| formula | space group | system | functional | result |
|---|---|---|---|---|
| Ni₃Fe₂Ge | #164 | at 4.5 GPa | PBEsol | volume 11.0 Å³ per atom |
| La2NiGa10 | I4/mmm | - | OFR2 | density of states within about 0.4 eV of the Fermi level 0.269 states/eV per atom |
| cerium oxyfluoride (CeOF) | #129 | - | SevenNet-l3i5 (machine-learned potential) | volume 13.8 Å³ per atom |
| Sn2GeSe6 | R-3 | - | r2SCAN+rVV10 | hole mass (harmonic mean over directions) 0.399 m_e |
| CuAsSeTe | #166 | - | PET-OMat-S+D3(BJ) (machine-learned potential) | lowest optical phonon at the zone centre (negative if imaginary) 37.77 cm⁻¹ |
| Ag₃NiBa₂Si₂ | #156 | at 6 GPa | r2SCAN | volume 21.9 Å³ per atom |
| antimony sulfobromide (SbSBr) | #156 | - | HSE06+D3 | onset of strong absorption (10 per μm) 2.346 eV; reflectance at 589 nm 29.53 %; refractive index at 589 nm 3.374; extinction coefficient at 589 nm 0.143; refractive index at 193 nm 1.955; extinction coefficient at 193 nm 2.389 |
| SiP2O6F2 | P-3 | +1.5% biaxial strain in the (0001) plane | MACE-MPA-0+D3(BJ) (machine-learned potential) | energy relative to the unstrained cell 2.159 meV/atom; mean in-plane stress, positive in tension 1.861 GPa |